Simulation summary

- Eu(PF6)Cl (space group R3m): r2SCAN+rVV10 density 4.01 g/cc, decomposition energy ΔE<sub>d</sub> (compound minus competing phases) 39 meV/atom, cohesive energy of the solid 4.47 eV/atom
- TlCuFe₂O₄ (space group Fmm2): r2SCAN+rVV10 density 5.74 g/cc, decomposition energy ΔE<sub>d</sub> (compound minus competing phases) 204 meV/atom, cohesive energy of the solid 4.58 eV/atom
- UNTe (space group P4/nmm): r²SCAN density 9.60 g/cc, cohesive energy of the solid 5.62 eV/atom, total DOS at the Fermi energy 0.547 per eV per atom; vs measured: density = 10.24 g/cm³ (PbFCl type, measured directly, not X-ray density, direct density measurement)
- C<sub>2</sub>H<sub>3</sub>O<sub>2</sub>Br (space group P2<sub>1</sub>, no. 4): r2SCAN+D4 density 2.07 g/cc, decomposition energy ΔE<sub>d</sub> (compound minus competing phases) 331 meV/atom
- Mn<sub>5</sub>FeIr<sub>4</sub> intermetallic (space group I4<sub>1</sub>md, no. 109): r²SCAN density 13.53 g/cc, decomposition energy ΔE<sub>d</sub> (compound minus competing phases) 52 meV/atom, cohesive energy of the solid 5.28 eV/atom, total DOS at the Fermi energy 0.67 per eV per atom
- erbium nickel germanide ErNiGe<sub>2</sub> (space group Immm, no. 71): GGA-PBE density 8.77 g/cc, decomposition energy ΔE<sub>d</sub> (compound minus competing phases) -27 meV/atom, total DOS at the Fermi energy 0.39 per eV per atom
- copper monotelluride (CuTe) (space group P4<sub>2</sub>/mnm, no. 136): r2SCAN+rVV10 density 6.73 g/cc, decomposition energy ΔE<sub>d</sub> (compound minus competing phases) 42 meV/atom, cohesive energy of the solid 3.34 eV/atom, total DOS at the Fermi energy 0.12 per eV per atom; vs measured: CuTe (Pmmn): cohesive energy = 578 kJ/mol, or 3 eV per atom (heats of formation); CuTe (orthorhombic, Pmmn): density = 7.09 g/cm³ (298 K)
- BaMg<sub>2</sub> intermetallic (space group P6<sub>3</sub>/mmc, no. 194): r²SCAN density 3.03 g/cc, decomposition energy ΔE<sub>d</sub> (compound minus competing phases) -26 meV/atom, cohesive energy of the solid 1.92 eV/atom, total DOS at the Fermi energy 0.82 per eV per atom
- SrNiF6 (space group R-3m): r2SCAN+rVV10 density 4.57 g/cc, decomposition energy ΔE<sub>d</sub> (compound minus competing phases) -138 meV/atom, cohesive energy of the solid 4.31 eV/atom
- Ag1 B1 K2 Se4 (space group P-1, no. 2): r2SCAN+rVV10 density 3.98 g/cc, cohesive energy of the solid 3.45 eV/atom
- NbAl (space group Fd-3m): GGA-PBE density 5.91 g/cc, cohesive energy of the solid 5.28 eV/atom, total DOS at the Fermi energy 0.71 per eV per atom
- potassium ruthenium phosphide KRu<sub>4</sub>P<sub>4</sub> (space group Cmmm, no. 65): r2SCAN+rVV10 density 4.86 g/cc, cohesive energy of the solid 5.16 eV/atom, total DOS at the Fermi energy 0.425 per eV per atom
- rhombohedral cesium lead fluoride: r2SCAN+rVV10 density 6.15 g/cc, decomposition energy ΔE<sub>d</sub> (compound minus competing phases) 8 meV/atom, cohesive energy of the solid 4.05 eV/atom; vs measured: CsPbF3 (Pm-3m): density = 6 g/cm³
- Bi1 Br3 O3 Y2 (space group P4/nmm, no. 129): r2SCAN+rVV10 density 6.10 g/cc, decomposition energy ΔE<sub>d</sub> (compound minus competing phases) 2 meV/atom, cohesive energy of the solid 5.30 eV/atom
- LaPtBe<sub>4</sub> intermetallic (space group P-6m2, no. 187): r²SCAN density 7.14 g/cc, decomposition energy ΔE<sub>d</sub> (compound minus competing phases) 277 meV/atom, cohesive energy of the solid 4.37 eV/atom, total DOS at the Fermi energy 0.52 per eV per atom
- sodium copper sulfide Na<sub>3</sub>Cu<sub>7</sub>S<sub>7</sub> (space group R3m, no. 160): r²SCAN density 4.19 g/cc, cohesive energy of the solid 3.59 eV/atom, total DOS at the Fermi energy 0.604 per eV per atom